## IGZO (11-20) grown on platinum dioxide (110)
r2SCAN+rVV10 with HSE06 band edges results
valence offset (film less substrate): -0.402 eV
conduction offset (film less substrate): 0.472 eV

## P-4m2 AlGaAs2(100) [zincblende (110)] on P3121 Se(10-10)
r2SCAN+rVV10 with HSE06 band edges results
valence offset (film less substrate): 0.456 eV
conduction offset (film less substrate): 0.631 eV

## LiRhO2 (0001) grown on copper gallium sulfide (101)
r2SCAN+rVV10 with HSE06 band edges results
valence offset (film less substrate): 0.637 eV
conduction offset (film less substrate): 1.84 eV

## magnesium fluoride (110) grown on magnesium heptaboride (011)
r2SCAN+rVV10 with HSE06 band edges results
valence offset (film less substrate): -4.85 eV
conduction offset (film less substrate): 2.63 eV

## tetragonal barium titanate (110) grown on zinc silicon arsenide (110)
r2SCAN+rVV10 with HSE06 band edges results
valence offset (film less substrate): -3.38 eV
conduction offset (film less substrate): -1.78 eV

## P63/mmc MoTe2(0001) on Pnnm FeP2(010)
r2SCAN+rVV10 with HSE06 band edges results
valence offset (film less substrate): 0.753 eV
conduction offset (film less substrate): 0.347 eV

## GST124 (0001) grown on sodium arsenide (0001)
r2SCAN+rVV10 with HSE06 band edges results
valence offset (film less substrate): -0.0962 eV
conduction offset (film less substrate): -0.585 eV

## hexagonal cadmium selenide (10-10) grown on boron arsenate (100)
r2SCAN+rVV10 with HSE06 band edges results
valence offset (film less substrate): 5.18 eV
conduction offset (film less substrate): -0.104 eV